DFT results

Ce4 O8 S2 U1 (space group #166) by r²SCAN+rVV10 -> magnitude of the spin contribution to the uranium magnetic moment in the presence of SOC 0.80 Bohr magnetons, total spin magnetic moment with spin-orbit coupling 1.86 μB per formula unit
ThPu2O6 (space group P-3m1) by r²SCAN+U -> magnitude of the spin contribution to the plutonium magnetic moment in the presence of SOC 3.51 Bohr magnetons
Fe2 Ir1 Si1 (space group #216) by DFT (r2SCAN) -> magnitude of the spin contribution to the iridium magnetic moment in the presence of SOC 0.30 Bohr magnetons, total spin magnetic moment with spin-orbit coupling 5.21 μB per formula unit
KCeNpS4 (space group Imma) by r²SCAN+rVV10 -> magnitude of the spin contribution to the cerium magnetic moment in the presence of SOC 0.88 Bohr magnetons, magnitude of the spin contribution to the neptunium magnetic moment in the presence of SOC 2.88 Bohr magnetons, total spin magnetic moment with spin-orbit coupling 3.86 μB per formula unit
Cl8 H2 K1 Np1 (space group #2) by r²SCAN+rVV10 -> magnitude of the spin contribution to the neptunium magnetic moment in the presence of SOC 1.99 Bohr magnetons
Al2 Fe1 I8 (space group #12) by r²SCAN+U+rVV10 -> magnitude of the spin contribution to the iron magnetic moment in the presence of SOC 3.65 Bohr magnetons
C<sub>2</sub>H<sub>7</sub>CmO<sub>8</sub>S (space group #2) by r²SCAN+rVV10 -> magnitude of the Cm spin magnetic moment with spin-orbit coupling 6.32 Bohr magnetons, total spin magnetic moment with spin-orbit coupling 6.84 μB per formula unit
N1 Ti3 Tl1 (space group #221) by DFT (r2SCAN) -> magnitude of the spin contribution to the titanium magnetic moment in the presence of SOC 0.47 Bohr magnetons
Ce1 H1 N2 U1 (space group #129) by DFT (r2SCAN) -> magnitude of the spin contribution to the cerium magnetic moment in the presence of SOC 0.74 Bohr magnetons, magnitude of the spin contribution to the uranium magnetic moment in the presence of SOC 1.17 Bohr magnetons, total spin magnetic moment with spin-orbit coupling 2.58 μB per formula unit
Al2 Co1 O8 Te1 (space group #65) by r²SCAN+U -> magnitude of the spin contribution to the cobalt magnetic moment in the presence of SOC 0.70 Bohr magnetons
Cs3Y3PuO8 (space group R-3m) by r²SCAN+U -> magnitude of the spin contribution to the plutonium magnetic moment in the presence of SOC 3.39 Bohr magnetons, total spin magnetic moment with spin-orbit coupling 3.85 μB per formula unit
Cl5 Np1 Tl1 (space group #15) by r²SCAN+rVV10 -> magnitude of the spin contribution to the neptunium magnetic moment in the presence of SOC 2.68 Bohr magnetons
Al1 Sn1 Ti2 (space group #123) by DFT (r2SCAN) -> magnitude of the spin contribution to the titanium magnetic moment in the presence of SOC 0.26 Bohr magnetons
LiPu4F10 (space group P-1) by r²SCAN+U -> magnitude of the spin contribution to the plutonium magnetic moment in the presence of SOC 4.82 Bohr magnetons, total spin magnetic moment with spin-orbit coupling 22.46 μB per formula unit
Co2 Te3 V1 (space group #11) by r²SCAN+rVV10 -> magnitude of the spin contribution to the vanadium magnetic moment in the presence of SOC 1.35 Bohr magnetons
Chevrel-phase UMo<sub>6</sub>S<sub>8</sub> by DFT (r2SCAN) -> magnitude of the spin contribution to the uranium magnetic moment in the presence of SOC 2.23 Bohr magnetons, total spin magnetic moment with spin-orbit coupling 2.05 μB per formula unit